First-principles data

Crystal	Symmetry	System	Theory	Remark	E_vac − E_VBM [eV]
α-TeVO4 (001)	P21/c	t_film = 18.1 Å	r2SCAN+rVV10	-	5.26
AgYSe2 (100)	P-421m	t_film = 16.6 Å	r2SCAN+rVV10	-	6.07
WCs2O2F4 (010)	C2/m	t_film = 12.3 Å	MS0	-	5.87
GaCdCuS3 (010)	Cm	t_film = 7.7 Å	LDA	-	5.44
AlKS2 (001)	C2/c	t_film = 7.6 Å	PBEsol	-	5.58
In2Sb4Se4Te5	Cm	sheet, 2 layers	rVV10	doubtful	5.23
Ca2SF2 (10-11)	P-3m1	t_film = 9.0 Å	PBEsol	-	2.31
SnCdK2S4 (001)	I-42m	t_film = 13.4 Å	r2SCAN	-	6.11
HfIn2Se3	P21/m	two-dimensional (2D) nanosheet, 2 layers thick	rVV10	-	4.09
clinopyroxene CoGeO3 (001)	-	t_film = 7.4 Å	r2SCAN	-	5.85
Ca2ZrO4	Pbam	(010) surface, 14.7 Å film	r2SCAN	-	5.09
TiInF5 (010)	Imm2	t_film = 8.9 Å	HSE06	-	7.32